monoclinic HfO₂ in No. 14, In–H complex (In_Hf–Hᵢ), lowest formation energy configuration for each q; HSE06 (remark: the supercell may bias an open shell's anisotropy; not checked against measurements); minimum principal component of the elastic dipole tensor, charge state +1, Fermi level at the valence band maximum (positive for expansion) 2.9 eV; median eigenvalue of P_ij for q = +1 and E_F = E_v (positive = lattice expansion) 8.9 eV; elastic dipole tensor, max. principal value (q = +1, E_F at VBM, > 0 for expansion) 9.5 eV
amorphous In-Ga oxide (In:Ga = 1:5), O atom (bonded to 1 In and 2 Ga; 3.02 Å from the defect) at interstitial H (charge -1; as H on metal; nearest metals Ga at 1.6 Å, Ga at 2.3 Å, Ga at 2.4 Å, Ga at 2.8 Å and Ga at 3.0 Å); r²SCAN (remark: such values missed their lab check; a learned potential made the glass; usually not the lowest form at this charge); C_Q (e²qQ/h) of ¹⁷O 4.57 MHz; quadrupolar asymmetry 0.59
a-InZnO (In:Zn = 5:1), In atom (bonded to 4 O and 1 H; to 5 O without the defect; 2.24 Å from the defect) at an O vacancy holding one H (charge +1; as H on metal; the missing O was bonded to 4 In; nearest metals In at 2.0 Å, In at 2.4 Å, In at 2.4 Å, In at 2.9 Å and In at 3.4 Å); HSE06 on r²SCAN geometries (remark: such values missed their lab check, which had only other elements; a learned potential made the glass; the sign means little, as η is near 1); quadrupole coupling constant C_Q of ¹¹⁵In -268 MHz
fcc Ni, W–vacancy pair (W_Ni–V_Ni), at the lowest point of the migration energy curve; RPBE (remark: this method missed its lab check); defect relaxation volume 0.6 Å3
gaseous SiMe2(OSiMe3)2, name: octamethyltrisiloxane; G0W0@ωB97X-D3(BJ)//ωB97X-D3(BJ); BE of occupied level 1 (levels counted from the highest, degeneracies grouped) 10.3 eV; BE of occupied level 2 (levels counted from the highest, degeneracies grouped) 10.5 eV; BE of occupied level 3 (levels counted from the highest, degeneracies grouped) 10.7 eV; BE of occupied level 4 (levels counted from the highest, degeneracies grouped) 11.0 eV; BE of occupied level 5 (levels counted from the highest, degeneracies grouped) 12.0 eV; BE of occupied level 6 (levels counted from the highest, degeneracies grouped) 12.0 eV
a regular Si-Si bond with added OH near the interface of Si4O5N2 on Si(001), 1.0 Å into the Si from interface 1; r²SCAN (remark: one site in one model; a lower structure may be missing; its rebonding leaves an atom further out short of a bond; the defect moves or rebonds away from this site; not checked against measurements); E_bind (>0 = bound) relative to free OH•, charge 0 before and after 2.99 eV
bcc Mo symmetric tilt Σ9 (221)/[11̄0] GB with Ar solute, solute on the Mo site 1.6 Å away from the interface plane, boundary area of 0.89 nm² per solute atom; r²SCAN (remark: this method missed its lab check; the solute relaxes over 1 Å off that site); energy change on moving the solute from a substitutional site in bulk Mo to the segregation site -1.87 eV
the aqueous cleavage of the Sn-O bond of Sn(OH)3-OSn(OH)3 (a cluster model of SnO2) by HF2⁻, 6 further explicit waters, etchant at 1 mol/L, a path on which the metal first binds the new group; ωB97M-V/SMD//B3LYP-D4 (remark: this method missed its lab check; includes the metal's uptake of water; the metal may hold too few waters; forms with a further bridge, which can be much lower, were left out); electronic reaction energy from the separated reactants to the third intermediate, bond whole, new non-water group on the metal -192.7 kJ mol⁻¹; electronic energy ΔE of the product complex referenced to the free reactants -225.6 kJ mol⁻¹
(0001) LaF₃, ligand transfer F* + B(NMe2)3 → NMe2* + BF(NMe2)2, which hands NMe2 to a top La atom (originally bonded to 9 F), lateral cell area of 1.33 nm²; r²SCAN+rVV10; zero-point energy correction to the pre-reaction adsorption energy 0.01 eV
clean copper (100) surface, ordered monolayer of the carboxylic acid C13H23F3O2 (R-COOH → RCOO* + ½ H2, R = 12,12,12-trifluorododecyl), grafting density 3.94 molecules/nm², 1 per simulation cell; rev-vdW-DF2 (remark: this kind of calculation missed its lab check; such changes were mostly too negative); work function shift ΔΦ on coating 0.38 eV
2-atom Pt cluster on the bare InP(110) surface, energetically lowest form found, including reactive binding to the surface; r²SCAN+rVV10 (remark: this method missed its lab check; may include a change of the surface itself; an atom lies within the surface; it reacts with the surface, and a lower structure may well be missing); per-atom energy with the bulk metal as zero 0.34 eV; E_b/n relative to isolated gas-phase atoms (positive = bound) 5.77 eV
the reaction Ru(CH2CHCHCH2)(PhEt)* → Ru(cyclo[C(CHCH3)CHCHCHCHCH])(CH2CHCHCH2)* + H* on Ru(0001) precovered with 10.1 H per nm², 1.59 nm² cell, PhEt: ethylbenzene; harmonic transition-state theory on RPBE//rev-vdW-DF2 (remark: an adsorbate's ring lies on the surface, and has nearly left its metal; the search may have missed a lower arrangement of the layer; may be too fast, as any rise to the separated fragments isn't counted); decadic logarithm of the forward rate coefficient in s⁻¹ at 200 °C 6.1; decadic logarithm of the forward rate coefficient in s⁻¹ at 300 °C 7.2; decadic logarithm of the forward rate coefficient in s⁻¹ at 400 °C 8.0
amorphous phase of In-Ga-Zn-O with 1:2:1 cation stoichiometry, In atom (with a share of the trapped electrons; neighbours O at 2.07, 2.14 and 2.18 Å; nearest metal In at 2.84 Å; 3.03 Å from the defect) at interstitial H (charge -1; as a hydroxyl; nearest metals Ga at 2.3 Å, Ga at 2.3 Å, Zn at 2.8 Å, Zn at 3.0 Å and In at 3.0 Å); LAK ΔSCF on r²SCAN geometries (remark: not checked against measurements; a learned potential made the glass; metals trap two of the electrons, and in HSE06 such forms are almost never as stable as charge +1; includes a lasting rearrangement of the glass; without the cell's charged background, about 0.2 eV higher per unit of positive charge); indium 3d core-level binding energy minus its mean value in the film without defects -0.59 eV
In-N bond-breaking step in wet etching of InN (modeled by the In(OH)F(H₂O)-NHIn(OH)₂(H₂O) cluster) by liquid water, +3 explicit H2O, pure H2O, hydrolysis; ωB97M-V/SMD//B3LYP-D4 (remark: this method missed its lab check; the metal has fewer neighbors than in many solids, so may react far more easily than its film; the metal may hold too few waters; ωB97M-V's barriers on metals are below measured ones; forms with a further bridge, which can be much lower, were left out); Gibbs free energy of activation ΔG‡ at 25 °C for the greatest climb from the reactants or any previously reached minimum 63.7 kJ mol⁻¹; log10 of the Eyring rate constant per bond (s⁻¹) in pure water at 25 °C 1.6
otherwise hydrogen-covered silicon (110) face, band of the Ge-Si stretch of SiH2 bonded to Cl and Ge (one mode per cell) at the reacting site before the step SiH2Cl* → SiH* + HCl(g) (at two bonded surface atoms (Ge-SiH2Cl and Ge-H)), lateral cell size 1.3 nm²; r²SCAN+rVV10 (remark: less sure, as it couples to atoms that were held); ω_harm 338 1/cm; ω_harm (D in place of H) 326 1/cm
Si₄₆N₃₂C₂₆H₂₈ model of a-SiCN:H at 21 at% H, reaction Si-H + HCl → Si-Cl + H2 of one molecule with one Si-H bond, at one 1.49 Å bond picked for a low transition state and for a low product, with the attacked Si bonded to 1 H, 2 N and 1 C, and the leaving H to 1 Si; r²SCAN on r²SCAN+rVV10 geometries (remark: the same calculation in r2SCAN+rVV10 missed its lab check on reaction energies; the glass is a bond-switching model; this glass's gap and easiest reactions may be those of defects); reaction energy (relative to the gas-phase molecule and pristine glass, by-product in the gas phase, negative if exothermic) -1.00 eV